Formula & Case & Functional & Remark & Electric quadrupole coupling constant C_Q of the O-17 nucleus [MHz] \\
\hline
amorphous InGaZnO4 cooled from the melt at 270 K/ps & O atom (bonded to 1 In, 1 Ga and 2 Zn; to 1 In, 1 Ga and 1 Zn without the defect; 2.92 Å from the defect) at an O vacancy (charge 0; the missing O was bonded to 1 In, 1 Ga and 2 Zn; nearest metals Ga at 1.5 Å, Zn at 1.8 Å, In at 2.3 Å, Zn at 2.6 Å and Ga at 3.4 Å) & HSE06 on r2SCAN geometries & such values missed their lab check; a learned potential made the glass; the structure isn't a minimum in HSE06; includes a lasting rearrangement of the glass & -2.05 \\